{"formula": "ordered SrHf₀.₅Ti₀.₅O₃", "sg": "I4/m, no. 87", "xc": "PBEsol", "hole effective mass (harmonic mean over directions) [m0]": 2.031, "polycrystalline shear modulus in the Voigt-Reuss-Hill approximation [GPa]": 86.37, "isotropic Young's modulus in the Voigt–Reuss–Hill (VRH) scheme [GPa]": 222.1, "elastic stiffness coefficient c11 [GPa]": 286.9, "elastic stiffness coefficient c12 [GPa]": 96.80}
{"formula": "AlInCdO₄", "sg": "R3m, no. 160", "xc": "PBE+D3", "hole effective mass (harmonic mean over directions) [m0]": 2.574}
{"formula": "ordered InSe₀.₅S₀.₅", "sg": "Pmn2₁, no. 31", "xc": "RPBE", "hole effective mass (harmonic mean over directions) [m0]": 0.307}
{"formula": "2H-SnS2", "sg": "P-3m1", "case": "sheet, 4 layers", "xc": "PBE+D3(BJ)", "hole effective mass (harmonic mean over directions) [m0]": 1.850}
{"formula": "ordered MgGe₀.₅Si₀.₅N₂", "sg": "P2₁, no. 4", "xc": "LDA", "hole effective mass (harmonic mean over directions) [m0]": 1.545}
{"formula": "GeBi₂S₂Te₂", "sg": "R3m, no. 160", "xc": "rev-vdW-DF2", "hole effective mass (harmonic mean over directions) [m0]": 0.622}
{"formula": "Lu₄S₅O", "sg": "C2, no. 5", "xc": "PBEsol", "hole effective mass (harmonic mean over directions) [m0]": 0.937, "polycrystalline shear modulus in the Voigt-Reuss-Hill approximation [GPa]": 30.69, "isotropic Young's modulus in the Voigt–Reuss–Hill (VRH) scheme [GPa]": 82.25, "highest Γ-point phonon frequency of the simulation cell [cm-1]": 409.6, "E_mix (ref. Lu₂S₃ and Lu₂O₃, both R3̄c) [meV per atom]": 67.83, "VRH Poisson's ratio": 0.340}
{"formula": "HfZrTiSiO8", "sg": "I-4m2", "xc": "PBEsol", "hole effective mass (harmonic mean over directions) [m0]": 4.414}
{"formula": "MoW3Se2Te6", "sg": "Pmm2", "xc": "rev-vdW-DF2", "remark": "doubtful", "hole effective mass (harmonic mean over directions) [m0]": 0.580}
{"formula": "ordered KAl₀.₅In₀.₅Te₂", "sg": "I4̄2m, no. 121", "xc": "PBE", "hole effective mass (harmonic mean over directions) [m0]": 0.612, "polycrystalline shear modulus in the Voigt-Reuss-Hill approximation [GPa]": 10.03, "isotropic Young's modulus in the Voigt–Reuss–Hill (VRH) scheme [GPa]": 25.13, "highest Γ-point phonon frequency of the simulation cell [cm-1]": 290.8, "E_mix (ref. KInTe₂ and KAlTe₂, both I4/mcm) [meV per atom]": 2.395, "VRH Poisson's ratio": 0.253}
{"formula": "Ca₂Rb₂Cs₃As₃", "sg": "Imm2, no. 44", "xc": "r2SCAN", "hole effective mass (harmonic mean over directions) [m0]": 0.829, "polycrystalline shear modulus in the Voigt-Reuss-Hill approximation [GPa]": 11.68, "isotropic Young's modulus in the Voigt–Reuss–Hill (VRH) scheme [GPa]": 29.38, "highest Γ-point phonon frequency of the simulation cell [cm-1]": 187.7, "VRH Poisson's ratio": 0.258, "aggregate compressional wave velocity VP [km s⁻¹]": 3.068}
{"formula": "manganese disulfide", "sg": "P1̄, no. 2", "xc": "PBE+D3(BJ)", "remark": "doubtful: the gap is so narrow that the bands may be inverted", "hole effective mass (harmonic mean over directions) [m0]": 1.200}
{"formula": "IrSbS", "sg": "Pmn2₁, no. 31", "xc": "PW91", "hole effective mass (harmonic mean over directions) [m0]": 0.452}
{"formula": "W₃S₅Se", "sg": "Cm, no. 8", "xc": "PBE", "hole effective mass (harmonic mean over directions) [m0]": 0.692}
{"formula": "CsKPdBr4", "sg": "Pmmm", "xc": "PBE", "remark": "doubtful", "hole effective mass (harmonic mean over directions) [m0]": 3.415}
{"formula": "ordered Ba₀.₅Sr₀.₅Zr₀.₅Ti₀.₅O₃", "sg": "F4̄3m, no. 216", "xc": "r2SCAN", "hole effective mass (harmonic mean over directions) [m0]": 1.243, "polycrystalline shear modulus in the Voigt-Reuss-Hill approximation [GPa]": 104.7, "isotropic Young's modulus in the Voigt–Reuss–Hill (VRH) scheme [GPa]": 261.9, "highest Γ-point phonon frequency of the simulation cell [cm-1]": 814.3, "VRH Poisson's ratio": 0.250, "aggregate compressional wave velocity VP [km s⁻¹]": 7.426}